Simulation summary

formula, space group, system, functional, remark, formation energy [eV]
monoclinic ordered TaWS₁.₅Se₂.₅, "Pm, #6", "neutral selenium self-interstitial, 24-atom simulation cell, with respect to the elemental phases", rev-vdW-DF2, doubtful: it includes the strain energy of another functional's geometry, 2.3
MnCoP6, C2/m, "neutral Co-on-Mn antisite, 32-atom cell, from the pure elements", HSE06, doubtful: it includes the strain energy of another functional's geometry, -1.5
AlGeTe3, -, "neutral Al vacancy in a sheet, 40-atom cell, from the pure elements", MACE-MPA-0+D3(BJ) (machine-learned potential), -, 2.1
cubic YMg₃, "Pm3̄m, #221", "neutral antisite yttrium on the magnesium sublattice, yttrium-rich, 32 atoms/cell", PBEsol, -, 0.2
orthorhombic Zr₅C₄N, "Immm, #71", "neutral missing zirconium atom (site 3 of 3), 30-atom simulation cell, with respect to the elemental phases", optB86b-vdW, doubtful: it includes the strain energy of another functional's geometry, 7.9
Ga₃In₃STe₅, -, "neutral missing gallium atom (next to 1 In and 3 Te) in a sheet, 60-atom simulation cell, with respect to the elemental phases", LDA, doubtful: it includes the strain energy of another functional's geometry, 2.5
cubic IrRuTaMg, "F4̄3m, #216", "neutral antisite tantalum on the ruthenium sublattice, 32-atom simulation cell, with respect to the elemental phases", MACE-MPA-0 (machine-learned potential), -, 2.3
trigonal chromium selenide bromide, "P3m1, #156", "neutral missing chromium atom, 27-atom simulation cell, with respect to the elemental phases", r²SCAN+rVV10, doubtful, 3.6
ScInGaN3, C2/m, "neutral N vacancy (next to 3 Ga, 1 In and 2 Sc), 24-atom cell, from the pure elements", MACE-MPA-0 (machine-learned potential), -, 2.2
Cd2HgSTe2, I-4m2, "neutral Cd-on-Te antisite, 30-atom cell, from the pure elements", PBEsol, -, 2.1
rhombohedral CrCdF₆, "R3̄, #148", "neutral antisite cadmium on the chromium sublattice, 32-atom simulation cell, with respect to the elemental phases", r²SCAN+rVV10, -, 7.1
monoclinic ordered Cd₀.₄Hg₀.₂Zn₀.₄Te, "Cm, #8", "neutral missing zinc atom (site 1 of 2), 30-atom simulation cell, with respect to the elemental phases", HSE06, doubtful: it includes the strain energy of another functional's geometry, 3.1
monoclinic Pt₃CaB, "Pm, #6", "neutral boron self-interstitial, 30-atom simulation cell, with respect to the elemental phases", r2SCAN, -, 0.5
tetragonal Au₂NpSi₂, "I4/mmm, #139", "neutral missing silicon atom, 25-atom simulation cell, with respect to the elemental phases", r2SCAN, doubtful: it includes the strain energy of another functional's geometry, 1.1
TiTaAl4, Cmcm, "neutral H interstitial, 36-atom cell, from the pure elements", LDA, doubtful: it includes the strain energy of another functional's geometry, 0.0
monazite-type CaSO4, P21/c, "neutral O vacancy (site 3 of 4), 24-atom cell, from the pure elements", LDA, doubtful: it includes the strain energy of another functional's geometry, 3.2
Cs4AsI, R-3m, "neutral Cs vacancy (next to 1 As), 24-atom cell, from the pure elements", r²SCAN+rVV10, -, 1.2
tetragonal ordered CdSe₀.₈Te₀.₂, "I4̄, #82", "neutral missing selenium atom, 30-atom simulation cell, with respect to the elemental phases", HSE06, doubtful: it includes the strain energy of another functional's geometry, 3.1
tetragonal ZrHf₂GeO₈, "I4̄2m, #121", "neutral fluorine interstitial defect, 24-atom simulation cell, with respect to the elemental phases", r2SCAN, -, 0.9
shandite-type Tl₂Pd₃S₂, -, "neutral nitrogen interstitial defect, 28-atom simulation cell, with respect to the elemental phases", PET-OMAD-S (machine-learned potential), -, 2.3
trigonal Ta₂ScSr₃O₉, "P3̄m1, #164", "neutral antisite scandium on the strontium sublattice (site 2 of 2), 30-atom simulation cell, with respect to the elemental phases", HSE06, doubtful: it includes the strain energy of another functional's geometry, 2.1
cubic Bi₃Mg₄, "I4̄3d, #220", "neutral antisite bismuth on the magnesium sublattice, bismuth-rich, 28 atoms/cell", HSE06, doubtful: it includes the strain energy of another functional's geometry, 0.3
monoclinic In₂STe₂, "Cm, #8", "neutral missing sulfur atom, 35-atom simulation cell, with respect to the elemental phases", HSE06, -, 1.3
trigonal ordered CdS₀.₅Te₀.₅, "P3m1, #156", "neutral tellurium self-interstitial, 36-atom simulation cell, with respect to the elemental phases", r2SCAN, -, 1.5